| crystal | space group | case | functional | atomic volume [Å³/atom] |
|---|---|---|---|---|
| MgGeS3 | No. 148 | - | MACE-MPA-0 (machine-learned potential) | 19.4 |
| Hf2ZrSeTe5 | P3m1 | at 6 GPa | SCAN+rVV10 | 25.4 |
| Zr3MnO | No. 221 | -2% uniaxial strain along [110] | CHGNet 0.3.0 (machine-learned potential) | 18.2 |
| ordered Mg0.5Zn0.5O | No. 129 | 4 + 4 superlattice | PBEsol | 9.6 |